Calculated properties

Calculations on tetragonal (P42/nmc) ZrO2 with La on 12.5% of the cation sites and compensating vacancies on 3.12% of the O sites, with the dopants filling adjacent cation planes in turn, normal to the polar phase's a axis (stress-free, Zr28La4O62 cell) with r²SCAN+rVV10 (remark: the tetragonal cell is distorted, and is tetragonal only on average) yield an average Bader charge of La of 2.16 e, an average Bader charge of Zr of 2.69 e and an average Bader charge of O of -1.35 e.